Computed values

Q: What does RPBE on r²SCAN geometries give for vacancy-mediated Zr diffusion in trigonal tantalum hemicarbide (P-3m1, no. 164) (occupying the Ta lattice site, associated with a missing Ta atom) (remark: not checked against measurements; activation energies built on it missed their lab check)?
A: The migration barrier within the (001) plane is 3.44 eV, the upper limit on the migration energy for diffusion in all three dimensions is 5.84 eV and the highest transition-state energy among the impurity hops, referenced to the ground-state impurity–vacancy complex is 3.44 eV.

Task: estimate the RPBE on r²SCAN geometries result for vacancy-mediated Cd diffusion in cubic OsAl (Pm-3m, no. 221) (occupying the Al lattice site, associated with a missing Al atom) (remark: not checked against measurements; an upper bound; activation energies built on it missed their lab check).
Answer: 3D migration barrier 3.75 eV and highest transition-state energy among the impurity hops, referenced to the ground-state impurity–vacancy complex 3.57 eV

Q: What does RPBE on r²SCAN geometries give for Ir hopping between interstitial positions in cubic zirconium nitride (Fm-3m, no. 225) (remark: not checked against measurements)?
A: The 3D migration barrier is 1.06 eV, the formation energy of the highest transition state for Ir migration, referenced to bulk Ir is 9.23 eV, the ΔE (true interstitial − most stable form, on a host atom's site) is 0.75 eV and the E_m for the direct interstitial mechanism, solute never residing on a host site is 0.31 eV.

Task: estimate the optB86b-vdW on r²SCAN geometries result for Ta hopping between interstitial positions in cubic niobium monocarbide (Fm-3m, no. 225) (remark: not checked against measurements).
Answer: 3D migration barrier 0.64 eV, formation energy of the highest transition state for Ta migration, referenced to bulk Ta 10.70 eV, ΔE (true interstitial − most stable form, on a host atom's site) 0.41 eV and E_m for the direct interstitial mechanism, solute never residing on a host site 0.26 eV

Q: What does optB86b-vdW on r²SCAN geometries give for W migration by the interstitial mechanism in Ta2N (P-31m) (remark: not checked against measurements)?
A: The migration barrier within the (001) plane is 1.98 eV and the 3D migration barrier is 2.26 eV.

Q: What does PBEsol give for diffusion of the interstitial C along the coincidence interface of tetragonal MoSi2(110) with Ti(0001) (4:9 surface unit cells, twist angle 0.1°, in-plane strain in Ti of 2.8% and 2.5%) (remark: the same calculation in r2SCAN missed its lab check; an idealized interface; the defect probably lies lower away from the interface)?
A: The diffusion barrier along [-111] is 1.35 eV, the activation energy for in-plane migration normal to [-111] is 1.35 eV, the migration barrier along the easiest direction, referenced to bulk is 0.95 eV and the migration barrier in the easiest direction minus the bulk's, plus the segregation energy is -4.15 eV.

Q: What does RPBE give for transport of a substitutional Ag atom with an accompanying vacancy on the Al sublattice along the Σ3 (111)[1-10] symmetric tilt grain boundary of CsCl-prototype IrAl (remark: not checked against measurements)?
A: The diffusion barrier along [1-10] is 1.72 eV, the diffusion barrier along [11-2] is 1.72 eV, the migration barrier along the easiest direction, referenced to bulk is -0.75 eV and the migration barrier in the easiest direction minus the bulk's, plus the segregation energy is 0.17 eV.

Q: What does RPBE on r²SCAN geometries give for Ir migration by the vacancy mechanism in RuSi (Pm-3m) (on Si's site, paired with a vacancy of Si) (remark: not checked against measurements; an upper bound; activation energies built on it missed their lab check)?
A: The 3D migration barrier is 1.68 eV and the highest transition-state energy among the impurity hops, referenced to the ground-state impurity–vacancy complex is 1.44 eV.

Q: What does PBEsol give for diffusion of the interstitial N along the coincidence interface of RuAl(110) with Ta-terminated WC-type TaN(0001) (coincidence-site match of 6:10 surface cells, θ = 24.7°, TaN strain 1.6%, -0.5%) (remark: the same calculation in r2SCAN missed its lab check; an idealized interface)?
A: The diffusion barrier along [001] is 1.77 eV, the diffusion barrier along [1-10] is 1.77 eV, the migration barrier along the easiest direction, referenced to bulk is -0.03 eV and the migration barrier in the easiest direction minus the bulk's, plus the segregation energy is -1.66 eV.

Q: What does RPBE on r²SCAN geometries give for Pd hopping between interstitial positions in trigonal diniobium nitride (P-31m, no. 162) (remark: not checked against measurements; a lower, disordered structure isn't counted)?
A: The migration barrier within the (001) plane is 0.87 eV, the 3D migration barrier is 2.11 eV and the formation energy of the highest transition state for Pd migration, referenced to bulk Pd is 6.23 eV.

Task: estimate the optB86b-vdW on r²SCAN geometries result for K hopping between interstitial positions in tetragonal Ta4N5 (I4/m, no. 87) (remark: not checked against measurements).
Answer: 3D migration barrier 5.44 eV and formation energy of the highest transition state for K migration, referenced to bulk K 9.26 eV

Q: What does PBEsol on r²SCAN geometries give for vacancy-mediated Os diffusion in cubic hafnium nitride (Fm-3m, no. 225) (occupying the Hf lattice site, associated with a missing Hf atom) (remark: not checked against measurements; activation energies built on it missed their lab check)?
A: The 3D migration barrier is 3.15 eV and the highest transition-state energy among the impurity hops, referenced to the ground-state impurity–vacancy complex is 3.15 eV.

Task: estimate the r2SCAN result for Al hopping between interstitial positions in orthorhombic titanium monosilicide (Pnma, no. 62) (a > c > b) (remark: not checked against measurements).
Answer: diffusion barrier along [100] 2.25 eV, 3D migration barrier 2.30 eV, formation energy of the highest transition state for Al migration, referenced to bulk Al 6.56 eV, ΔE (true interstitial − most stable form, on a host atom's site) 0.52 eV and E_m for the direct interstitial mechanism, solute never residing on a host site 1.77 eV

Task: estimate the HSE06 result for diffusion of the Ge interstitial or interstitialcy along the Σ13 (510)[001] symmetric tilt grain boundary in diamond-cubic Si (net charge 0 e) (remark: not checked against measurements).
Answer: diffusion barrier along [001] 0.94 eV, diffusion barrier along [1-50] 1.12 eV, migration barrier along the easiest direction, referenced to bulk 0.26 eV and migration barrier in the easiest direction minus the bulk's, plus the segregation energy -1.62 eV

Task: estimate the PBEsol on r²SCAN geometries result for vacancy-mediated Zr diffusion in orthorhombic iridium monosilicide (Pnma, no. 62) (replacing iridium, paired with an iridium vacancy, b the shortest and c the longest axis) (remark: not checked against measurements; activation energies built on it missed their lab check).
Answer: diffusion barrier along [010] 2.63 eV, upper limit on the migration energy for diffusion in all three dimensions 3.30 eV and highest transition-state energy among the impurity hops, referenced to the ground-state impurity–vacancy complex 2.63 eV

Q: What does PBEsol on r²SCAN geometries give for vacancy-mediated Sc diffusion in hexagonal niobium nitride (P-6m2, no. 187) (occupying the Nb lattice site, associated with a missing Nb atom) (remark: not checked against measurements; activation energies built on it missed their lab check)?
A: The migration barrier within the (001) plane is 3.14 eV, the upper limit on the migration energy for diffusion in all three dimensions is 3.50 eV and the highest transition-state energy among the impurity hops, referenced to the ground-state impurity–vacancy complex is 1.84 eV.